Simulation summary

With AM05, we obtain for SrPd$_2$Si$_2$ [I4/mmm, no. 139] (remark: doubtful: it includes the strain energy of another functional's geometry) a formation energy of -0.80 eV per atom.
Calculations on Cd substituting for Y in YB6 [Pm-3m] (1 in 8) with SevenNet-0 (machine-learned potential) yield a substitution energy of 4.46 eV.